crystal & space group & functional & remark & ΔH$_{f}$ [eV/atom] & expt. \\
\hline
In3Al2As2Bi3 & Imm2 & r²SCAN+D3(BJ) & - & -0.11 & - \\
BaAg$_{2}$P$_{4}$ & No. 70 & r²SCAN+rVV10 & - & -0.36 & - \\
CaIr2SiGe & I4mm & DFT (r2SCAN) & - & -0.88 & - \\
K$_{3}$AuC$_{4}$N$_{4}$ & No. 161 & DFT-PBEsol & - & -0.13 & - \\
CsRbThBaS4 & P2/m & LDA+SOC & doubtful: it includes the strain energy of another functional's geometry & -1.88 & - \\
LaAgZn$_{2}$ & No. 216 & DFT-PBEsol & - & -0.20 & - \\
ordered Cd$_{0.5}$Zn$_{0.5}$Se$_{0.25}$Te$_{0.75}$ & No. 8 & DFT-PBEsol & - & -0.43 & - \\
MnAlTe & F-43m & MACE-MPA-0 (machine-learned potential) & not the ground state & 0.47 & - \\
GaInNAs & No. 31 & DFT-PBEsol & - & -0.14 & - \\
BaMgAu$_{2}$Zn$_{2}$ & No. 164 & DFT-PBEsol & - & -0.50 & - \\
Nb$_{2}$W$_{2}$TiC$_{5}$ & No. 156 & PET-OMat-S (machine-learned potential) & - & -0.18 & - \\
CaIn2Cl4 & C2/m & hybrid DFT (HSE06) & doubtful: it includes the strain energy of another functional's geometry & -1.58 & - \\
CaYbCo$_{4}$Ge$_{4}$ & No. 65 & hybrid DFT (HSE06) & - & -0.26 & - \\
Cd$_{3}$S$_{2}$Se & No. 71 & DFT (r2SCAN) & - & -0.68 & - \\
orthorhombic copper germanate & - & MS0 & not the ground state; doubtful: it includes the strain energy of another functional's geometry & -1.40 & - \\
La$_{2}$GaSbTe$_{6}$ & No. 8 & optB86b-vdW & doubtful: it includes the strain energy of another functional's geometry & -0.75 & - \\
LaScAu$_{2}$O$_{6}$ & No. 10 & vdW-DF-C09 & doubtful: it includes the strain energy of another functional's geometry & -1.83 & - \\
Rh$_{3}$Ge$_{2}$ & No. 164 & hybrid DFT (HSE06) & - & -0.73 & - \\
YSc$_{4}$AlN$_{6}$ & No. 47 & DFT (r2SCAN) & - & -1.91 & - \\
Cs2ZrBr6 & P-3m1 & WC & doubtful: it includes the strain energy of another functional's geometry & -1.81 & Cs2ZrBr6 (Fm-3m): formation enthalpy -1665 kJ/mol, or -1.917 eV/atom (298 K) \\
TaWN & No. 129 & optPBE-vdW & - & -0.78 & - \\
Cs2ScAlTe4 & C2 & DFT (r2SCAN) & - & -1.23 & - \\
SrSe$_{4}$ & No. 15 & OFR2 & doubtful: it includes the strain energy of another functional's geometry & -0.76 & - \\
CuPt-type PdAg & - & BEEF-vdW & - & -0.08 & - \\